First-principles data

r2SCAN+rVV10//rev-vdW-DF2 predicts that hfac* → CF3C(O)CC(CF3)O* + H* on the Ir(100) surface (hfac: hexafluoroacetylacetonate) (remark: the same calculation in rev-vdW-DF2 missed its lab check) has a forward activation barrier from the adsorbed reactant of 0.73 eV.